{"compound": "BaMg2PtSi", "space_group": "I4mm", "method": "r²SCAN", "width of hyperbolic range [eV]": 0.00, "mean interband ε2 from 800 to 2500 nm": 17}
{"compound": "Au1 La3 Mg3 Tl2", "space_group": "P6̄2m, #189", "method": "r²SCAN", "width of hyperbolic range [eV]": 0.00, "mean interband ε2 from 800 to 2500 nm": 33}